Simulation summary

r²SCAN with HSE06 band edges run on ordered Mg₀.₅Zn₀.₅O [Pmc2₁], Sn_Zn defect, atomically ordered alloy (remark: a further charge may be stable) finished: most positive stable charge state = 2 e, lowest stable charge state = 0.00 e
RPBE on r²SCAN geometries run on NbC [Fm3̄m], vacancy-mediated migration of Pt, Nb-site substitutional–vacancy pair, vacancy also on the Nb site (remark: the same calculation in r2SCAN missed its lab check; the ideal crystal is unstable in this method) finished: diffusion activation energy at constant vacancy concentration = 3.17 eV
PBEsol run on ZrB₂ [P6/mmm], AlB₂ structure, under uniaxial tensile stress along [101̄0] (remark: the same calculation in r2SCAN missed its lab check) finished: ideal tensile strength (first maximum of the true stress) = 34.3 GPa
HSE06 on r²SCAN geometries run on a-InGaZnO (In:Ga:Zn = 1:3:6), O atom (bonded to 1 Ga and 3 Zn; 2.86 Å from the defect) at an O vacancy holding one H (charge -1; as H on metal; the missing O was bonded to 1 Ga and 2 Zn; nearest metals Ga at 1.8 Å, Zn at 1.9 Å, Zn at 2.5 Å, Ga at 2.9 Å and Zn at 3.4 Å) (remark: such values missed their lab check; a learned potential made the glass; it may ionize in a larger cell; metals trap two of the electrons, and in HSE06 such forms are almost never as stable as charge +1) finished: ¹⁷O quadrupole coupling constant (C_Q) = -2.04 MHz
HSE06 on r²SCAN geometries run on a-InGaZnO (In:Ga:Zn = 5:1:6), O atom (bonded to 2 In, 1 Ga and 1 Zn; 3.44 Å from the defect) at interstitial H (charge -1; as a hydroxyl; nearest metals Zn at 2.4 Å, Zn at 2.4 Å, Zn at 2.4 Å, Ga at 2.6 Å and In at 2.7 Å) (remark: such values missed their lab check; a learned potential made the glass; it may ionize in a larger cell; metals trap two of the electrons, and in HSE06 such forms are almost never as stable as charge +1; includes a lasting rearrangement of the glass; the sign means little, as η is near 1) finished: ¹⁷O quadrupole coupling constant (C_Q) = -1.89 MHz
HSE06-D3(BJ)//r²SCAN+rVV10 run on surface-fluorinated monoclinic HfO₂(1̄11) (F coverage: 18.3 atoms/nm²), reaction Hf* + 4 F* + 3 HBr(g) → Hf vacancy + HfFBr3(g) + 3 HF(g) at a top Hf atom (originally bonded to 6 F; already out on the surface, 6.3 Å from its lattice site), surface: rebuilt, cell area: 1.31 nm² (remark: r2SCAN+rVV10 missed its lab check on which materials etch; the surface has many rebuilt forms, and lower ones may exist; the surface is metastable, as it has a lower form) finished: ΔE_rxn per atom removed (overall reaction) = 2.78 eV
HSE06 run on Ga on As's site near the interface of Al2O3 on As-terminated GaAs(001), 6.5 Å into the GaAs from interface 2, the lower As-terminated (001) face of GaAs against Al2O3, at a site bonded to 4 Ga (remark: one site in one model; shallow levels aren't counted) finished: charge state with minimum formation energy at the GaAs VBM = 0.00 e, thermodynamically stable charge state at EF = E_CBM in GaAs = -2 e
HSE06-D3(BJ)//r²SCAN+rVV10 run on GaN(101̄0) with NH₂ and H coadsorbed on all surface Ga and N sites, respectively (one per site), reaction NH2* + HCOOH → O2CH* + NH3 (surface group's replacement), periodic cell with a 0.99 nm² cross section (remark: not checked against measurements; a barrierless path may exist; a higher saddle may lie on the way; the saddle covers only a later part of the step; the saddle covers only part of the step) finished: transition-state energy relative to the adsorbed products = 0.67 eV
r²SCAN molecular dynamics run on Mo(110)(2×1)-O at half-monolayer coverage, threefold-hollow sites, one impact of a neutral 25 eV Kr atom, incident along the normal, on a line that passes 0.97 Å from Mo 0.1 Å below the top and 1.70 Å from Mo at the top, slab at 0 K, depths below the host's highest atom, negative above it (remark: one trajectory, not a mean) finished: nearest-neighbor distance dNN of the projectile at 1.3 fs = 3.85 Å, nearest-neighbor distance dNN of the projectile at 9.8 fs = 3.37 Å, nearest-neighbor distance dNN of the projectile at 18.4 fs = 2.96 Å, nearest-neighbor distance dNN of the projectile at 27.1 fs = 2.45 Å, nearest-neighbor distance dNN of the projectile at 36.3 fs = 1.92 Å, nearest-neighbor distance dNN of the projectile at 40.7 fs = 1.80 Å
r2SCAN run on indium gallium oxide (amorphous, 1 In per 1 Ga), In atom (bonded to 5 O; to 6 O without the defect; 3.81 Å from the defect) at an O vacancy holding two H (charge 0; as two H on metals; the missing O was bonded to 3 In and 1 Ga; nearest metals In at 1.9 Å, In at 2.1 Å, Ga at 2.4 Å, In at 2.5 Å and In at 3.9 Å) (remark: such values missed their lab check, which had only other elements; a learned potential made the glass) finished: ¹¹⁵In quadrupolar coupling constant C_Q = 373 MHz, EFG tensor asymmetry = 0.60
PBEsol ΔSCF on r²SCAN+rVV10 geometries run on pristine bixbyite-type Y₂O₃(111), Cl atom (in Cl3Hf; bonded to Hf, and to Y of the surface; one of 2 alike) of reacted HfCl4 (split into Cl3Hf (on O and Y) and Cl (on Y)), coverage = 0.52/nm2 (remark: not checked against measurements; other products may be lower) finished: Cl 2p3/2 BE shift (reference: Cl attached to Hf in HfCl₄ vapor) = -3.25 eV
DLPNO-CCSD(T)/CBS//B3LYP-D4 plus ωB97M-V/SMD solvation run on Si–Si bond breaking by F⁻ attack on Si(SiH₃)(OH)₂-SiH₃ in water (cluster model for Si), associative attack at 1 molar etchant, with 2 more water molecules included explicitly (remark: this method missed its lab check) finished: complexation free energy at 25 °C (reactant complex minus separated reactants) = 2.0 kJ/mol, relative Gibbs energy of TS1 (Si-F formation, 25 °C, separated reactants taken as zero) = 35.7 kJ/mol, ΔG for forming the first intermediate, an adduct, from the separate reactants at 25 °C = 17.6 kJ/mol, Gibbs free energy of TS2 (Si–Si bond cleavage) relative to the separated reactants at 25 °C = 33.6 kJ/mol, Gibbs free energy of the second intermediate (bond cleaved, new group on the central atom) relative to the separated reactants at 25 °C = 10.4 kJ/mol, ΔG(separated reactants → H-transfer TS3) at 25 °C = 12.6 kJ/mol
binary-encounter-Bethe (BEB) theory on G0W0 levels//ωB97X-D3(BJ) run on gaseous Se(NMe2), name: (dimethylamido)selenium (remark: not checked against measurements) finished: σ_ion (total, electron impact, 8 eV) = 0.00680 Å², σ_ion (total, electron impact, 10 eV) = 0.686 Å², σ_ion (total, electron impact, 12 eV) = 1.62 Å², σ_ion (total, electron impact, 15 eV) = 3.09 Å², σ_ion (total, electron impact, 20 eV) = 5.89 Å², σ_ion (total, electron impact, 30 eV) = 9.81 Å²
ωB97M-V//ωB97X-D3(BJ) run on gas-phase ion-pair formation e⁻ + Mg(EtCp)(OH) → Mg(EtCp)⁺ + OH⁻ + e⁻ (remark: not checked against measurements) finished: thermochemical threshold Eth(0 K) = 9.31 eV
r2SCAN run on interstitial carbon near the interfaces of SiO₂ with the two polar faces of 4H-SiC (model 3), 0.6 Å into the amorphous SiO2 from interface 2, the C face, (000-1), of 4H-SiC against SiO2, bonded to 1 C + 1 O at charge +2, bonded to 1 C + 1 H + 2 Si at charge -2 (remark: one site in one model; includes a wider rearrangement of the stack; the defect moves or rebonds away from this site; not converged with the cell's size; the same calculation in HSE06 missed its lab check) finished: effective electron correlation energy, U_eff, of the defect in charge state +1 = 0.65 eV, effective electron correlation energy, U_eff, of the defect in charge state 0 = 1.68 eV
harmonic transition-state theory on r²SCAN+rVV10//rev-vdW-DF2 run on cyclo[CCCH₂CH₂CCCHCH]_ads → cyclo[CCCH₂CHCCCHCH]_ads + H_ads at the iridium (100) surface (remark: the same calculation in rev-vdW-DF2 missed its lab check on barriers) finished: base-10 logarithm of the forward reaction rate constant in s⁻¹ at 200 °C = 5.0, base-10 logarithm of the forward reaction rate constant in s⁻¹ at 300 °C = 6.3, base-10 logarithm of the forward reaction rate constant in s⁻¹ at 400 °C = 7.3, log10(k_rev/s⁻¹) at 300 °C, per site at unit coverages = 3.5
HISS run on V_O + H near the interface of amorphous SiO₂ on beta-Ga₂O₃(2̄01), 1.0 Å into β-Ga₂O₃ from interface 1 (remark: one site in one model; not checked against measurements) finished: detachment energy of hydrogen as a free atom, with the charge state staying at 0 = 1.74 eV
r2SCAN run on Si dangling-bond defect of the N_2O≡Si type near the interface of Si₂N₂O on Si(001), 3.4 Å into the amorphous Si2N2O from interface 2, total charge 0, reaction: Si• + HF → Si-F + H (remark: one path at one site in one model; the released atom ends up bonded, not free; an end point may not be fully relaxed; more than one step, with one saddle converged; the reactants have a lower arrangement; only H's modes are counted; not checked against measurements) finished: ZPE correction to the forward barrier (H) = -0.158 eV, zero-point vibrational energy (ZPVE) correction to the forward barrier height, deuterium case = -0.111 eV, ZPVE correction to the reverse reaction barrier with H = -0.057 eV, ZPVE correction to the reverse reaction barrier with D = -0.040 eV, reaction ZPE change, products minus reactants, with ¹H = -0.100 eV, change in reaction energy due to zero-point energy, deuterated = -0.071 eV
rev-vdW-DF2 run on AlN(10-10), with one OH on each top Al and one H on each top N, band of the symmetric C-H stretch of CH3 bonded to Si (3 modes per cell) at the reacting site after the step O-H* + SiMe3(NMe2) → O-SiMe3* + HNMe2, 0.9 nm² cell (remark: not checked against measurements; the product may have lower forms) finished: IR intensity per cell with the field normal to the surface = 1.8 km/mol
r²SCAN+rVV10 run on silicon (100)-(2×1) surface with one NH₂ group and one hydrogen atom per dimer and the groups lined up on one side of the row, band of the wag of NH2 bonded to Si (3 modes per cell) at the reacting site before the step N-H* + SiMe3(NMe2) → N-SiMe3* + HNMe2, lateral cell size 1.2 nm² (remark: not checked against measurements) finished: IR intensity per cell with the field normal to the surface = 150 km/mol
r2SCAN run on Zn on W's site in amorphous Ni55W45, mean over sites (remark: a learned potential made the glass) finished: net atomic charge of Zn from Bader analysis = 0.04 e, Bader volume of Zn = 11.9 Å3, local magnetic moment of Zn = 0 μB, distance from Zn to its nearest neighbor = 2.41 Å
HSE06//r²SCAN+rVV10 run on (111) surface of cubic bixbyite In₂O₃, initially clean, following adsorption of 5.1 HBr nm⁻², removal of one surface atom as InBr3(g), lateral cell area of 1.78 nm² (remark: not checked against measurements; a rebuilt layer, which a real surface needn't reach; an upper bound) finished: minimum removal energy over the sites sampled, any ligands coming from the surface = 1.47 eV
DD-r²SCAN run on anatase TiO₂, Ge_Ti defect, total magnetization (μB): 1 for q = +1, 0 for q = 0 (remark: the host also self-traps holes; such values missed their lab check) finished: vertical absorption energy for exciting a valence band electron to the defect at charge +1 = 2.34 eV
rev-vdW-DF2 run on bare Ni(111) substrate, ordered monolayer of the carboxylic acid C5H10O2 (R-COOH → RCOO* + ½ H2, R = butyl), Γ = 4.81 molecules nm⁻², 1/cell (remark: this kind of calculation missed its lab check; such changes were mostly too negative) finished: work function shift relative to the uncoated surface = -1.57 eV